Simulation summary

Q: What does DFT-HSE06 give for oxygen interstitial close to the SiO2/Si3N4 interface (1.4 Å into the amorphous Si3N4 from interface 2, bonded to 2 Si at charge +2, bonded to 2 Si at charge -2) (remark: one site in one model; the glass itself may hold the carrier; includes a wider rearrangement of the stack; its depth differs with its charge; this method missed its lab check; includes rebonding)?
A: The vertical defect level above the valence band edge of amorphous Si3N4, charge state +1 to 0 is 2.46 eV, the ionic relaxation energy in charge state 0 after a vertical transition from charge state +1 is 1.70 eV, the vertical defect level above the valence band edge of amorphous Si3N4, charge state 0 to +1 is -0.33 eV, the ionic relaxation energy in charge state +1 after a vertical transition from charge state 0 is 1.09 eV and the mass-weighted distortion ΔQ (+1/0) is 20.4 amu^½ Å.